First-principles data

cubic gallium arsenide, vacancy–zinc complex (V_As–Zn_Ga), lowest-energy configuration for each charge state; HSE06; hydrostatic strain-induced shift in formation energy for charge state q = 0 at ΔV/V = -1.5% -74 meV; hydrostatic strain-induced shift in formation energy for charge state q = 0 at ΔV/V = +1.5% 56 meV; formation energy shift for q = 0 under -2% in-plane biaxial strain on (001), energetically preferred orientation -270 meV; formation energy shift for q = 0 under +2% in-plane biaxial strain on (001), energetically preferred orientation -2 meV; formation energy at -1% strain under [110] uniaxial stress relative to the unstrained crystal, charge state 0, energetically most favourable orientation -109 meV; formation energy at +1% strain under [110] uniaxial stress relative to the unstrained crystal, charge state 0, energetically most favourable orientation -5 meV